Simulation summary

Formula; Case; Method; Result
gaseous InMe2(GeH3); name: (germyl)dimethylindium; ωB97M-V//ωB97X-D3(BJ); "Ge 4p character of the orbital vacated on vertical ionization 42 %; C 2p character of the orbital vacated on vertical ionization 21 %; In 5p character of the orbital vacated on vertical ionization 14 %; H 1s character of the orbital vacated on vertical ionization 12 %; proportion of the orbital vacated on vertical ionisation lying outside the occupied shells of the free atoms 4 %; RMS radius of the orbital vacated by vertical ionization 2.2 Å"
gaseous GeMeBr; name: bromo(methyl)germanium; ωB97M-V//ωB97X-D3(BJ); "Ge 4p character of the orbital vacated on vertical ionization 30 %; Br 4p character of the orbital vacated on vertical ionization 24 %; C 2p character of the orbital vacated on vertical ionization 19 %; Ge 4s character of the orbital vacated on vertical ionization 19 %; RMS radius of the orbital vacated by vertical ionization 2.0 Å"
gaseous GeHEt2; name: diethylhydridogermanium; ωB97M-V//ωB97X-D3(BJ); "Ge 4p character of the orbital vacated on vertical ionization 70 %; C 2p character of the orbital vacated on vertical ionization 10 %; Ge 4s character of the orbital vacated on vertical ionization 9 %; H 1s character of the orbital vacated on vertical ionization 7 %; RMS radius of the orbital vacated by vertical ionization 1.8 Å"
gaseous GeH2(NHMe2); name: (dimethylamine)dihydridogermanium; ωB97M-V//ωB97X-D3(BJ); "Ge 4p character of the orbital vacated on vertical ionization 60 %; Ge 4s character of the orbital vacated on vertical ionization 22 %; H 1s character of the orbital vacated on vertical ionization 15 %; RMS radius of the orbital vacated by vertical ionization 1.7 Å"
gaseous GeH2(CF3); name: dihydrido(trifluoromethyl)germanium; ωB97M-V//ωB97X-D3(BJ); "Ge 4p character of the orbital vacated on vertical ionization 71 %; Ge 4s character of the orbital vacated on vertical ionization 10 %; H 1s character of the orbital vacated on vertical ionization 7 %; F 2p character of the orbital vacated on vertical ionization 4 %; proportion of the orbital vacated on vertical ionisation lying outside the occupied shells of the free atoms 5 %; RMS radius of the orbital vacated by vertical ionization 1.6 Å"
gaseous Si(GeH3)F3; name: trifluoro(germyl)silane; ωB97M-V//ωB97X-D3(BJ); "Ge 4p character of the orbital vacated on vertical ionization 40 %; F 2p character of the orbital vacated on vertical ionization 21 %; H 1s character of the orbital vacated on vertical ionization 12 %; Si 3s character of the orbital vacated on vertical ionization 10 %; Si 3p character of the orbital vacated on vertical ionization 10 %; proportion of the orbital vacated on vertical ionisation lying outside the occupied shells of the free atoms 7 %"
gaseous GeHCl2; name: dichlorogermyl radical; ωB97M-V//ωB97X-D3(BJ); "Ge 4p character of the orbital vacated on vertical ionization 39 %; Cl 3p character of the orbital vacated on vertical ionization 30 %; Ge 4s character of the orbital vacated on vertical ionization 18 %; H 1s character of the orbital vacated on vertical ionization 9 %; proportion of the orbital vacated on vertical ionisation lying outside the occupied shells of the free atoms 4 %; RMS radius of the orbital vacated by vertical ionization 1.9 Å"
gaseous Ge(SiH3)3; name: tris(silyl)germanium; ωB97M-V//ωB97X-D3(BJ); "Ge 4p character of the orbital vacated on vertical ionization 78 %; H 1s character of the orbital vacated on vertical ionization 12 %; RMS radius of the orbital vacated by vertical ionization 1.9 Å"